{"compound": "Ca4PbTeSe4", "space_group": "#87", "method": "DFT-PBEsol", "bulk modulus K [GPa]": 50}
{"compound": "SrSe", "space_group": "#194", "system": "on the lattice of SrTe", "experiment": "unstrained SrSe (NaCl type, Fm-3m): optical gap = 3.73 eV (300 K, absorption edge)", "method": "RS-DDH", "calculated band-gap energy [eV]": 3.2}
{"compound": "BaAg2Ge2", "space_group": "#139", "method": "DFT-HSE06", "minimum optical phonon frequency ω_min at the Γ point (imaginary modes negative) [cm⁻¹]": 53.55}
{"compound": "CsK3AuCl3", "space_group": "#221", "system": "+3% biaxial strain in the (111) plane", "method": "DFT-HSE06", "calculated Eg (direct) [eV]": 4.629}